Simulation summary

When SnGeSi2O8 (space group C2) (+1.2% biaxial strain in the (001) plane) is calculated with MACE-MPA-0 (machine-learned potential), the cell volume per atom is 17 Å^3/atom.
We ran LDA on monoclinic GaAlN<sub>2</sub> (gallium aluminum nitride) (space group Cm) and found that its cell volume per atom is 11 Å^3/atom.